{"compound": "tetragonal FeO6Sb2", "space_group": "No. 136", "method": "DFT-r2SCAN", "D(E) averaged from about 0.4 eV below to about 0.4 eV above EF [states/eV per atom]": 0.147, "electron spin polarization in an energy window around EF [%]": -81.98, "maximum local spin moment [μ_B]": 3.667}